Relaxed structures from a DFT study of an N vacancy near the interface of SiO2 on GaN(1-100)

They can include metastable forms and reference structures, such as a clean host or a free molecule. Learned potentials proposed many of the starting structures, and made any amorphous part.

A reaction's end (Ga80H6N79O70Si35, charge +1), relaxed in r2SCAN:
270
Lattice="12.7344 0 0 0 10.3688 0 -0.7418 0.9081 25.2844" pbc="T T T"
N 10.879 4.702 0.399
Ga 10.891 2.73 0.575
N 4.56 4.841 0.627
Ga 10.918 7.936 0.624
Ga 1.379 8.042 0.594
N 10.839 9.889 0.633
N 1.453 10.031 0.59
Ga 1.391 2.794 0.666
N 7.696 4.608 0.686
N 1.383 4.746 0.654
Ga 7.72 8.017 0.661
Ga 4.581 2.884 0.789
Ga 4.538 8.064 0.791
N 4.611 10.016 0.818
Ga 7.718 2.698 0.927
N 7.685 9.985 0.889
Ga 12.465 5.422 1.442
Ga 12.507 0.237 1.473
Ga 9.32 5.361 1.518
N 12.498 2.186 1.559
Ga 6.159 5.425 1.638
Ga 2.954 5.48 1.577
N 9.321 7.309 1.595
N 12.531 7.373 1.571
Ga 9.333 0.211 1.702
Ga 2.974 0.282 1.675
N 2.968 2.232 1.672
N 9.392 2.154 1.711
N 2.907 7.42 1.662
N 6.148 7.369 1.671
Ga 6.137 0.266 1.823
N 6.099 2.204 1.824
N 12.488 4.782 3.331
Ga 12.494 2.82 3.393
N 2.956 4.807 3.424
N 9.324 4.771 3.398
Ga 9.321 7.969 3.423
Ga 12.511 8.004 3.394
N 12.512 9.968 3.362
Ga 9.353 2.819 3.5
Ga 2.952 2.852 3.486
N 6.138 4.799 3.485
Ga 2.927 8.026 3.479
Ga 6.148 7.999 3.499
N 9.332 9.926 3.511
N 2.953 9.981 3.491
Ga 6.136 2.85 3.593
N 6.133 9.947 3.604
Ga 1.336 0.248 4.346
Ga 1.333 5.424 4.309
Ga 10.921 5.412 4.311
N 10.924 7.362 4.34
Ga 4.525 0.249 4.443
Ga 7.755 0.227 4.44
Ga 10.944 0.223 4.355
N 1.341 2.202 4.368
N 7.76 2.185 4.442
N 10.945 2.176 4.395
Ga 4.533 5.438 4.38
Ga 7.752 5.42 4.374
N 1.341 7.375 4.387
N 4.527 7.384 4.407
N 7.746 7.365 4.41
N 4.521 2.201 4.452
Ga 1.344 2.829 6.198
Ga 10.915 2.819 6.214
N 1.347 4.787 6.175
N 4.545 4.794 6.23
N 7.741 4.784 6.224
N 10.904 4.773 6.171
Ga 1.344 8.018 6.203
Ga 4.554 8.022 6.225
Ga 7.74 8.009 6.241
Ga 10.894 8.01 6.157
N 1.353 9.969 6.202
N 10.929 9.961 6.209
Ga 4.541 2.839 6.261
Ga 7.75 2.83 6.259
N 4.527 9.969 6.275
N 7.74 9.96 6.273
N 2.932 2.194 7.145
N 12.5 2.179 7.14
Ga 2.936 5.421 7.103
Ga 6.15 5.426 7.143
Ga 9.336 5.416 7.138
Ga 12.482 5.409 7.09
N 12.473 7.362 7.084
Ga 2.924 10.613 7.144
Ga 9.345 10.604 7.149
Ga 12.511 10.599 7.131
N 6.145 2.197 7.165
N 9.339 2.189 7.179
N 2.938 7.38 7.169
N 6.131 7.38 7.169
N 9.345 7.371 7.15
Ga 6.137 10.611 7.159
N 12.466 4.767 8.946
Ga 12.424 8.008 8.878
Ga 3.117 8.067 8.945
Ga -0.253 2.801 8.962
Ga 2.945 2.821 8.964
Ga 6.154 2.842 8.99
Ga 9.326 2.831 9.014
N 2.941 4.809 8.955
N 6.153 4.798 8.991
N 9.335 4.784 8.989
Ga 6.165 8.022 9.005
Ga 9.351 8.017 8.979
N -0.204 9.931 8.984
N 2.933 9.956 9.005
N 6.131 9.97 8.99
N 9.346 9.969 8.989
H 1.132 7.157 9.334
Ga 1.323 5.339 9.834
N 1.349 2.167 9.862
N 4.546 2.195 9.872
N 10.917 2.192 9.94
Ga 4.552 5.441 9.883
Ga 7.756 5.404 9.939
Ga 10.904 5.404 9.947
N 7.765 7.36 9.876
N 10.968 7.363 9.946
Ga 4.55 10.605 9.934
Ga 7.731 10.63 9.882
Ga 10.935 10.601 9.917
N 7.726 2.216 9.955
N 4.552 7.395 9.996
Ga 1.359 10.555 9.982
H 2.086 7.457 10.992
Ga 1.36 2.887 11.638
Ga 4.542 2.874 11.675
N 4.548 4.835 11.688
N 1.353 4.898 11.674
Ga 7.782 8.042 11.668
N 4.522 9.975 11.748
N 7.72 9.988 11.681
N 10.957 9.966 11.732
Ga 7.702 2.846 11.822
Ga 10.929 2.863 11.779
N 7.781 4.789 11.799
N 10.904 4.813 11.798
Ga 10.997 8.021 11.784
N 1.378 9.969 11.825
Ga 4.563 8.045 11.907
Ga 1.531 8.094 12.345
N 2.934 2.27 12.525
N -0.177 2.179 12.614
N 9.329 2.161 12.643
N 6.254 7.351 12.64
Ga 9.325 10.597 12.596
N 6.073 2.159 12.726
Ga 6.148 5.399 12.665
Ga 2.981 5.479 12.666
N 9.352 7.435 12.653
Ga -0.219 10.578 12.733
Ga 6.137 10.562 12.686
Ga -0.219 5.4 12.751
Ga 9.338 5.45 12.824
Ga 2.97 10.671 12.757
N -0.216 7.344 12.953
N 3.183 7.391 13.29
H 9.361 2.435 13.628
O 2.806 4.495 14.144
Si 2.865 2.911 14.173
O -0.201 4.371 14.247
O 5.975 4.432 14.188
O 6.114 9.554 14.205
O 9.207 9.793 14.194
H 2.933 10.304 14.231
Si 0.016 2.788 14.254
Si 5.742 2.861 14.339
Si 6.408 7.984 14.297
Si 9.253 8.198 14.268
O -0.201 9.622 14.298
O 9.435 5.014 14.588
Si 12.165 8.084 14.568
O 1.487 2.319 14.783
O 4.246 2.412 14.825
O 7.873 7.62 14.9
O 11.63 1.936 15.043
Si 3.723 7.462 15.025
O 10.622 7.756 14.975
O 5.306 7.088 15.057
O 6.651 2.149 15.428
O 0.202 7.381 15.787
O 3.731 8.919 15.768
O 2.943 6.414 15.962
Si 9.336 4.699 16.17
O 7.877 4.119 16.531
Si 11.351 2.283 16.6
O 10.365 3.53 16.6
Si 7.257 2.674 16.831
O 8.249 1.453 17.11
O 9.603 5.879 17.235
O 0.022 2.71 17.256
O 10.769 1.012 17.403
Si 0.118 7.585 17.415
Si 3.911 9.188 17.372
Si 2.821 6.423 17.591
O 0.409 9.168 17.595
O 2.8 10.318 17.711
O 1.263 6.593 17.991
O 6.281 2.882 18.081
O 3.64 7.739 18.065
O 5.306 9.658 18.063
Si 9.348 1.059 18.187
O 11.483 7.279 18.189
O 3.456 5.113 18.277
Si 1.429 10.003 18.519
Si 10.113 6.533 18.619
Si 0.412 2.515 18.815
O 9.008 10.014 18.808
O 0.784 0.977 19.09
O 1.629 3.476 19.114
O 8.936 7.505 19.136
O 9.39 2.23 19.307
O 4.13 2.755 19.394
Si 3.099 3.986 19.396
Si 5.72 2.528 19.546
O 11.917 2.954 19.745
O 1.81 9.02 19.716
Si 5.635 9.832 19.67
O 6.037 1.004 19.936
O 10.421 5.584 19.919
Si 8.553 8.887 19.855
O 6.944 8.959 20.094
Si 10.569 2.39 20.413
O 4.312 9.499 20.567
O 6.362 3.437 20.729
O 10.882 0.906 20.941
O 3.131 4.588 20.887
O 3.229 7.168 20.882
Si 2.899 8.733 20.853
O 8.141 5.346 21.145
O 5.447 5.84 21.227
O 9.43 9.081 21.218
Si 9.739 5.073 21.308
O 10.048 3.486 21.473
Si 6.665 4.804 21.528
Si 3.847 5.858 21.537
O 12.059 8.976 21.766
Si 10.717 9.905 21.783
O 2.067 9.105 22.178
O 10.329 5.756 22.691
Si 0.577 9.268 22.789
O 3.455 5.797 23.119
O 0.313 10.859 23.104
O 6.678 4.681 23.154
O 10.531 10.423 23.3
O 2.623 0.893 23.834
O 8.206 11.041 23.811
O 8.253 6.61 23.939
O 5.419 11.076 23.875
Si 9.861 6.465 24.078
O 5.614 6.827 24.13
Si 1.087 1.285 24.244
Si 6.881 5.855 24.236
O 0.522 8.409 24.156
Si 9.74 1.036 24.267
O 10.429 7.923 24.348
O 10.086 2.6 24.35
O 0.773 2.848 24.352
Si 4.023 6.631 24.364
H 7.016 8.74 24.438
Si 6.854 1.172 24.527
Si 4.024 1.307 24.486
O 4.071 2.903 24.534
O 3.459 8.111 24.514
O 6.95 2.745 24.648
H 0.676 5.995 24.972

A reaction's end (Ga80H6N79O70Si35, charge +1), relaxed in r2SCAN:
270
Lattice="12.7344 0 0 0 10.3688 0 -0.7418 0.9081 25.2844" pbc="T T T"
N 10.887 4.699 0.405
Ga 10.902 2.726 0.576
N 4.574 4.839 0.626
Ga 10.929 7.931 0.627
Ga 1.39 8.038 0.598
N 10.851 9.885 0.629
N 1.465 10.027 0.588
Ga 1.403 2.79 0.665
N 7.708 4.608 0.687
N 1.394 4.743 0.653
Ga 7.738 8.014 0.667
Ga 4.594 2.882 0.788
Ga 4.552 8.062 0.791
N 4.625 10.014 0.816
Ga 7.731 2.696 0.928
N 7.699 9.982 0.888
Ga 12.476 5.418 1.446
Ga 12.518 0.233 1.474
Ga 9.332 5.36 1.527
N 12.51 2.182 1.557
Ga 6.17 5.425 1.64
Ga 2.965 5.477 1.576
N 9.336 7.308 1.606
N 12.541 7.369 1.569
Ga 9.347 0.207 1.706
Ga 2.986 0.279 1.674
N 2.981 2.229 1.668
N 9.404 2.151 1.713
N 2.921 7.417 1.658
N 6.164 7.368 1.668
Ga 6.152 0.265 1.822
N 6.113 2.203 1.821
N 12.496 4.777 3.329
Ga 12.505 2.815 3.393
N 2.969 4.804 3.42
N 9.336 4.768 3.403
Ga 9.341 7.967 3.439
Ga 12.519 8 3.395
N 12.522 9.964 3.36
Ga 2.964 2.849 3.483
Ga 9.367 2.817 3.504
N 6.153 4.797 3.483
Ga 2.942 8.022 3.476
Ga 6.166 7.999 3.498
N 9.347 9.924 3.514
N 2.966 9.978 3.488
Ga 6.15 2.849 3.592
N 6.15 9.947 3.602
Ga 1.347 0.244 4.345
Ga 1.344 5.419 4.304
Ga 10.934 5.412 4.316
Ga 4.539 0.248 4.437
Ga 7.771 0.225 4.443
Ga 10.96 0.217 4.363
N 1.353 2.197 4.362
N 4.535 2.199 4.446
N 7.773 2.184 4.443
N 10.958 2.172 4.397
Ga 4.547 5.438 4.375
Ga 7.764 5.419 4.378
N 1.35 7.369 4.372
N 4.547 7.384 4.394
N 7.76 7.364 4.418
N 10.943 7.361 4.362
Ga 1.353 2.822 6.194
Ga 10.932 2.815 6.217
N 1.354 4.777 6.165
N 4.561 4.79 6.22
N 7.752 4.786 6.229
N 10.914 4.77 6.172
Ga 1.354 8.008 6.188
Ga 4.567 8.024 6.215
Ga 10.932 8.005 6.196
N 1.364 9.962 6.196
N 10.944 9.957 6.217
Ga 4.552 2.838 6.255
Ga 7.763 2.832 6.26
Ga 7.756 8.009 6.252
N 4.544 9.972 6.266
N 7.758 9.961 6.277
N 2.944 2.194 7.137
N 12.514 2.168 7.143
Ga 2.947 5.42 7.084
Ga 6.156 5.431 7.141
Ga 9.349 5.417 7.139
Ga 12.495 5.411 7.086
N 2.962 7.372 7.107
N 12.512 7.358 7.121
Ga -0.206 10.58 7.146
Ga 2.937 10.61 7.135
N 6.157 2.201 7.164
N 9.351 2.189 7.181
N 6.139 7.383 7.172
N 9.362 7.37 7.16
Ga 6.149 10.613 7.151
Ga 9.364 10.603 7.153
Ga 2.947 2.841 8.95
N 2.939 4.815 8.94
N 12.47 4.766 8.94
Ga 2.948 8.02 8.911
Ga -0.234 2.809 8.959
Ga 9.34 2.835 9.012
Ga 6.158 2.857 8.983
N 6.148 4.815 8.997
N 9.34 4.79 8.993
Ga -0.091 7.932 8.978
Ga 6.13 8.031 9.003
Ga 9.387 8.019 8.985
N -0.184 9.916 8.995
N 2.944 9.955 8.986
N 6.139 9.978 8.985
N 9.361 9.973 9.001
Ga 1.316 5.497 9.77
N 1.365 2.169 9.858
N 4.551 2.21 9.867
N 10.932 2.186 9.939
Ga 7.758 5.424 9.928
Ga 10.918 5.419 9.935
Ga 4.532 5.467 9.87
N 7.76 7.379 9.873
Ga 4.547 10.611 9.898
Ga 7.737 10.639 9.867
Ga 10.965 10.587 9.908
N 7.733 2.229 9.951
N 4.474 7.423 9.989
N 11.007 7.374 9.952
Ga 1.377 10.556 9.951
H 1.769 7.501 10.831
H 2.291 7.45 11.389
Ga 1.382 2.942 11.598
N 1.36 4.946 11.635
Ga 4.555 2.908 11.657
N 4.537 4.873 11.691
Ga 7.78 8.06 11.658
N 4.537 10.012 11.73
N 7.723 10.006 11.673
Ga 7.71 2.873 11.806
Ga 10.934 2.877 11.76
N 7.781 4.816 11.798
N 10.899 4.82 11.794
Ga 11.005 8.012 11.782
N 1.403 9.971 11.815
N 10.977 9.968 11.761
Ga 4.562 8.089 11.881
N 2.945 2.313 12.518
N -0.152 2.204 12.595
N 9.337 2.184 12.632
N 6.236 7.382 12.636
Ga 9.324 10.626 12.57
N 6.083 2.192 12.722
Ga -0.213 5.374 12.729
Ga 6.145 5.426 12.653
Ga 2.957 5.503 12.663
N 9.351 7.467 12.673
Ga -0.2 10.626 12.683
Ga 6.148 10.596 12.672
Ga 3.003 10.729 12.712
Ga 9.339 5.473 12.819
Ga 1.423 8.367 12.912
N -0.265 7.285 13.006
N 3.134 7.441 13.348
H 9.365 2.447 13.62
O 2.796 4.527 14.149
Si 0.041 2.777 14.243
Si 2.88 2.943 14.166
O -0.214 4.351 14.245
O 5.981 4.468 14.185
O 0.125 9.442 14.206
O 6.082 9.588 14.196
O 9.178 9.857 14.184
H 2.927 10.291 14.176
Si 5.758 2.895 14.332
Si 6.391 8.022 14.288
Si 9.227 8.263 14.265
O 9.428 5.095 14.6
Si 12.141 7.998 14.611
O 1.515 2.328 14.78
O 4.261 2.444 14.818
O 7.856 7.677 14.903
O 11.701 1.844 15.021
O 10.595 7.909 15.036
O 5.31 7.107 15.06
Si 3.732 7.47 15.065
O 6.667 2.192 15.427
O 0.144 7.282 15.836
O 3.726 8.931 15.794
O 2.952 6.419 15.997
Si 9.351 4.696 16.161
O 10.34 3.457 16.468
Si 11.347 2.234 16.559
O 7.892 4.145 16.564
Si 7.263 2.695 16.842
O 8.235 1.457 17.121
O -0.02 2.715 17.255
O 9.708 5.826 17.256
O 10.755 0.967 17.359
Si 3.923 9.197 17.398
Si 0.13 7.553 17.461
Si 2.841 6.42 17.628
O 0.463 9.135 17.559
O 2.821 10.333 17.742
O 1.28 6.569 18.031
O 6.279 2.893 18.089
O 3.647 7.747 18.089
O 5.328 9.652 18.069
Si 9.35 1.046 18.175
O 3.486 5.109 18.3
O 11.504 7.299 18.263
Si 1.438 9.994 18.518
Si 10.138 6.519 18.649
Si 0.408 2.508 18.802
O 9.002 10.009 18.808
O 0.75 0.958 19.057
O 1.656 3.441 19.061
O 8.938 7.489 19.117
O 9.436 2.232 19.275
O 4.147 2.749 19.428
Si 3.107 3.972 19.405
Si 5.738 2.521 19.559
O 1.808 9.019 19.723
Si 5.652 9.823 19.679
O 11.948 2.956 19.772
O 6.06 0.994 19.936
Si 8.562 8.87 19.851
O 10.433 5.577 19.95
O 6.954 8.941 20.101
Si 10.588 2.381 20.411
O 4.319 9.493 20.563
O 6.392 3.416 20.743
O 10.888 0.89 20.925
O 3.094 4.584 20.892
O 3.237 7.161 20.878
Si 2.905 8.726 20.856
O 8.146 5.34 21.157
O 5.437 5.803 21.217
O 9.45 9.059 21.207
Si 9.741 5.056 21.33
O 10.043 3.465 21.472
Si 6.67 4.791 21.539
Si 3.839 5.844 21.54
O 12.073 8.969 21.765
Si 10.728 9.894 21.779
O 2.078 9.098 22.182
O 10.339 5.731 22.71
Si 0.587 9.263 22.794
O 3.458 5.795 23.121
O 0.325 10.854 23.103
O 6.679 4.677 23.162
O 10.539 10.422 23.29
O 2.636 0.891 23.832
O 8.217 11.038 23.806
O 8.262 6.602 23.933
O 5.433 11.075 23.873
Si 9.869 6.457 24.09
O 5.623 6.825 24.122
Si 1.099 1.282 24.245
Si 6.89 5.854 24.241
O 0.53 8.404 24.158
Si 9.75 1.032 24.265
O 10.097 2.597 24.348
O 0.784 2.844 24.349
O 10.433 7.919 24.347
Si 4.033 6.63 24.364
H 7.045 8.731 24.444
Si 6.867 1.17 24.527
Si 4.036 1.305 24.487
O 4.084 2.901 24.531
O 3.472 8.111 24.511
O 6.967 2.742 24.648
H 0.685 5.993 24.971

A reaction's end (Ga80H6N79O70Si35, charge +1), relaxed in r2SCAN:
270
Lattice="12.7344 0 0 0 10.3688 0 -0.7418 0.9081 25.2844" pbc="T T T"
N 10.891 4.711 0.404
Ga 10.904 2.739 0.578
N 4.574 4.85 0.629
Ga 10.93 7.944 0.625
Ga 1.391 8.05 0.596
N 10.851 9.898 0.634
N 1.465 10.039 0.59
Ga 1.404 2.802 0.666
N 7.71 4.617 0.689
N 1.396 4.755 0.656
Ga 7.735 8.025 0.66
Ga 4.594 2.893 0.79
Ga 4.552 8.072 0.789
N 4.624 10.024 0.816
Ga 7.731 2.706 0.93
N 7.698 9.993 0.888
Ga 12.478 5.432 1.446
Ga 12.519 0.246 1.473
Ga 9.334 5.37 1.524
N 12.512 2.196 1.561
Ga 6.172 5.434 1.64
Ga 2.967 5.489 1.578
N 9.334 7.318 1.598
N 12.543 7.382 1.57
Ga 9.345 0.219 1.704
Ga 2.987 0.291 1.674
N 2.981 2.241 1.672
N 9.405 2.163 1.715
N 2.921 7.429 1.66
N 6.164 7.378 1.668
Ga 6.151 0.275 1.821
N 6.112 2.213 1.825
N 12.5 4.793 3.335
Ga 12.506 2.831 3.395
N 2.969 4.817 3.425
N 9.339 4.781 3.406
Ga 9.334 7.979 3.427
Ga 12.521 8.016 3.393
N 12.523 9.98 3.362
Ga 9.366 2.829 3.505
Ga 2.966 2.862 3.486
N 6.153 4.808 3.488
Ga 2.942 8.035 3.476
Ga 6.164 8.009 3.496
N 9.344 9.936 3.513
N 2.966 9.991 3.49
Ga 6.149 2.86 3.595
N 6.148 9.957 3.602
Ga 1.348 0.26 4.344
Ga 1.347 5.436 4.309
Ga 10.936 5.424 4.319
N 10.938 7.373 4.345
Ga 7.767 0.236 4.442
Ga 10.955 0.235 4.356
Ga 4.539 0.259 4.441
N 1.353 2.214 4.37
N 7.773 2.195 4.446
N 10.958 2.189 4.401
Ga 4.548 5.448 4.382
Ga 7.766 5.429 4.38
N 1.352 7.386 4.378
N 4.545 7.393 4.397
N 7.76 7.375 4.415
N 4.534 2.211 4.452
Ga 1.358 2.845 6.198
Ga 10.927 2.836 6.219
N 1.359 4.8 6.176
N 4.558 4.802 6.233
N 7.756 4.794 6.232
N 10.924 4.79 6.186
Ga 1.359 8.029 6.191
Ga 4.57 8.031 6.216
Ga 7.752 8.019 6.247
Ga 10.909 8.023 6.161
N 1.362 9.983 6.2
N 10.939 9.975 6.209
Ga 4.555 2.848 6.262
Ga 7.762 2.839 6.264
N 4.541 9.979 6.269
N 7.753 9.97 6.275
Ga 12.52 0.256 7.125
N 2.944 2.206 7.144
N 12.514 2.206 7.147
Ga 2.948 5.435 7.101
Ga 6.161 5.434 7.148
Ga 9.351 5.429 7.146
Ga 12.506 5.43 7.103
N 2.962 7.387 7.127
N 12.491 7.379 7.087
Ga 2.938 10.623 7.138
N 6.157 2.205 7.169
N 9.353 2.201 7.186
N 6.141 7.387 7.17
N 9.359 7.383 7.155
Ga 6.147 10.617 7.16
Ga 9.356 10.615 7.152
Ga 3.041 8.065 8.917
Ga 12.455 8.059 8.87
Ga -0.237 2.812 8.973
Ga 2.963 2.813 8.965
Ga 6.163 2.848 8.995
Ga 9.337 2.842 9.021
N -0.225 4.807 8.974
N 2.954 4.814 8.96
N 6.161 4.806 8.999
N 9.356 4.797 8.999
Ga 6.147 8.025 9.008
Ga 9.364 8.024 8.985
N -0.211 9.977 8.975
N 2.944 9.972 8.991
N 6.137 9.973 8.99
N 9.353 9.976 8.992
H 1.306 7.504 9.248
N 1.363 2.171 9.872
N 4.559 2.192 9.876
N 10.93 2.207 9.947
Ga 1.369 5.244 9.914
Ga 7.767 5.41 9.944
Ga 4.558 5.451 9.892
N 7.765 7.366 9.874
N 11.006 7.376 9.945
Ga 4.553 10.597 9.928
Ga 7.735 10.631 9.883
Ga 10.938 10.615 9.92
N 7.737 2.22 9.957
Ga 10.926 5.417 9.961
N 4.504 7.404 9.986
Ga 1.368 10.552 9.967
H 1.911 7.207 11.057
Ga 1.369 2.835 11.671
Ga 4.548 2.86 11.681
N 1.357 4.82 11.74
N 4.548 4.824 11.693
Ga 7.783 8.039 11.668
N 4.529 9.964 11.744
N 7.724 9.985 11.681
N 10.959 9.957 11.732
Ga 7.711 2.842 11.825
Ga 10.94 2.855 11.792
N 7.787 4.786 11.804
N 10.912 4.806 11.809
Ga 11.002 8.012 11.791
N 1.386 9.915 11.802
Ga 4.558 8.033 11.898
Ga 1.506 8.04 12.352
N 2.952 2.231 12.541
N -0.173 2.14 12.631
N 9.336 2.155 12.648
N 6.25 7.342 12.633
Ga 9.329 10.591 12.598
N 6.084 2.15 12.727
Ga 2.99 5.449 12.699
Ga 6.15 5.388 12.669
N 9.352 7.43 12.656
Ga -0.211 10.543 12.728
Ga 6.14 10.554 12.683
Ga -0.222 5.372 12.786
Ga 9.342 5.446 12.831
Ga 2.974 10.63 12.753
N -0.237 7.315 12.984
N 3.178 7.373 13.287
H 9.364 2.426 13.635
Si 2.885 2.872 14.19
O 5.974 4.419 14.191
O 2.843 4.457 14.175
O 6.108 9.544 14.202
O 9.197 9.788 14.196
H 2.903 10.259 14.223
Si 0.027 2.748 14.272
Si 5.756 2.845 14.342
O -0.199 4.33 14.272
Si 6.401 7.975 14.291
Si 9.246 8.194 14.271
O -0.199 9.6 14.3
O 9.45 5.017 14.596
Si 12.152 8.068 14.585
O 1.503 2.285 14.794
O 4.269 2.369 14.835
O 7.865 7.609 14.896
O 5.3 7.076 15.049
Si 3.719 7.459 15.023
O 10.607 7.759 14.996
O 11.643 1.899 15.065
O 6.682 2.149 15.427
O 0.188 7.367 15.806
O 3.74 8.915 15.768
O 2.932 6.417 15.962
Si 9.352 4.696 16.177
O 7.891 4.123 16.541
Si 11.36 2.272 16.614
O 10.373 3.517 16.596
Si 7.273 2.676 16.836
O 8.263 1.455 17.122
O 9.63 5.871 17.246
O 0.03 2.709 17.267
O 10.78 1.008 17.431
Si 0.121 7.586 17.431
Si 3.921 9.185 17.374
Si 2.822 6.423 17.593
O 0.421 9.169 17.597
O 2.812 10.317 17.713
O 1.267 6.593 18.004
O 6.287 2.883 18.078
O 3.647 7.736 18.064
O 5.316 9.652 18.065
Si 9.355 1.059 18.205
O 11.489 7.292 18.215
O 3.46 5.111 18.273
Si 1.441 10.003 18.522
Si 10.123 6.533 18.633
Si 0.422 2.514 18.824
O 9.007 10.015 18.823
O 0.797 0.976 19.097
O 1.639 3.475 19.122
O 8.939 7.502 19.143
O 9.395 2.234 19.32
O 4.142 2.757 19.397
Si 3.11 3.988 19.398
Si 5.731 2.53 19.546
O 1.82 9.017 19.717
Si 5.645 9.832 19.672
O 11.928 2.951 19.755
O 6.05 1.004 19.933
O 10.433 5.583 19.931
Si 8.558 8.882 19.865
O 6.949 8.956 20.104
Si 10.578 2.389 20.423
O 4.32 9.506 20.569
O 6.375 3.438 20.73
O 10.888 0.901 20.943
O 3.144 4.594 20.887
O 3.244 7.173 20.887
Si 2.909 8.737 20.856
O 8.155 5.343 21.154
O 5.461 5.842 21.225
O 9.438 9.075 21.228
Si 9.752 5.071 21.319
O 10.062 3.485 21.486
Si 6.676 4.804 21.532
Si 3.862 5.862 21.539
O 12.069 8.977 21.771
Si 10.725 9.903 21.789
O 2.077 9.112 22.18
O 10.344 5.756 22.7
Si 0.587 9.273 22.792
O 3.472 5.8 23.121
O 0.324 10.864 23.105
O 6.684 4.687 23.158
O 10.543 10.428 23.304
O 2.635 0.903 23.833
O 8.219 11.052 23.809
O 8.266 6.613 23.939
O 5.433 11.087 23.874
Si 9.873 6.47 24.083
O 5.628 6.836 24.133
Si 1.099 1.293 24.244
Si 6.893 5.861 24.239
O 0.534 8.415 24.159
Si 9.752 1.044 24.268
O 10.438 7.93 24.349
O 10.1 2.608 24.353
O 0.784 2.856 24.352
Si 4.037 6.638 24.365
H 7.039 8.747 24.437
Si 6.867 1.182 24.527
Si 4.036 1.317 24.486
O 4.085 2.912 24.534
O 3.472 8.118 24.512
O 6.966 2.755 24.651
H 0.688 6.007 24.975
